* hexagonal Sr2PtGaGe2 (P-6m2): GGA-PBEsol lowest plasma frequency of any direction 0.74 eV, highest plasma frequency of any direction 4.18 eV, root-mean-square Fermi velocity 6.42 10⁵ m/s, resistivity times mean free path 31.7 10⁻¹⁶ Ω m², resistivity times mean free path, along the best axis 22.4 10⁻¹⁶ Ω m², resistivity times mean free path, along the worst axis 187.5 10⁻¹⁶ Ω m²
* PaPtP (P63/mmc): GGA-PBEsol lowest plasma frequency of any direction 1.03 eV, highest plasma frequency of any direction 2.34 eV, root-mean-square Fermi velocity 1.60 10⁵ m/s, resistivity times mean free path 33.8 10⁻¹⁶ Ω m², resistivity times mean free path, along the best axis 17.0 10⁻¹⁶ Ω m², resistivity times mean free path, along the worst axis 66.6 10⁻¹⁶ Ω m²
* tetragonal La4Pt2Au (I-42d): GGA-PBEsol lowest plasma frequency of any direction 1.72 eV, highest plasma frequency of any direction 1.76 eV, root-mean-square Fermi velocity 1.55 10⁵ m/s, resistivity times mean free path 27.7 10⁻¹⁶ Ω m², resistivity times mean free path, along the best axis 27.5 10⁻¹⁶ Ω m², resistivity times mean free path, along the worst axis 27.8 10⁻¹⁶ Ω m²
* Tl2ZnAlTe5 (Imm2): r2SCAN+rVV10 lowest plasma frequency of any direction 0.16 eV, highest plasma frequency of any direction 5.25 eV, root-mean-square Fermi velocity 14.43 10⁵ m/s, resistivity times mean free path 44.6 10⁻¹⁶ Ω m², resistivity times mean free path, along the best axis 29.5 10⁻¹⁶ Ω m², spin polarisation of the current, negative for the minority spin 0.0 %
* trigonal HfTaB2P (P3m1): r²SCAN lowest plasma frequency of any direction 1.94 eV, highest plasma frequency of any direction 2.37 eV, root-mean-square Fermi velocity 4.21 10⁵ m/s, resistivity times mean free path 45.2 10⁻¹⁶ Ω m², resistivity times mean free path, along the best axis 40.2 10⁻¹⁶ Ω m², resistivity times mean free path, along the worst axis 60.2 10⁻¹⁶ Ω m²
* orthorhombic PaIrGa2 (Cmcm): GGA-PBEsol lowest plasma frequency of any direction 1.31 eV, highest plasma frequency of any direction 1.80 eV, root-mean-square Fermi velocity 2.17 10⁵ m/s, resistivity times mean free path 45.0 10⁻¹⁶ Ω m², resistivity times mean free path, along the best axis 36.9 10⁻¹⁶ Ω m², resistivity times mean free path, along the worst axis 56.4 10⁻¹⁶ Ω m²
* rock-salt tin antimonide (Fm-3m): r²SCAN lowest plasma frequency of any direction 8.67 eV, highest plasma frequency of any direction 8.67 eV, root-mean-square Fermi velocity 14.38 10⁵ m/s, resistivity times mean free path 9.9 10⁻¹⁶ Ω m², resistivity times mean free path, along the best axis 9.9 10⁻¹⁶ Ω m², resistivity times mean free path, along the worst axis 9.9 10⁻¹⁶ Ω m²
* La3Ga (Cmcm): GGA-PBE lowest plasma frequency of any direction 2.18 eV, highest plasma frequency of any direction 2.71 eV, root-mean-square Fermi velocity 2.13 10⁵ m/s, resistivity times mean free path 19.2 10⁻¹⁶ Ω m², resistivity times mean free path, along the best axis 15.7 10⁻¹⁶ Ω m², resistivity times mean free path, along the worst axis 22.7 10⁻¹⁶ Ω m²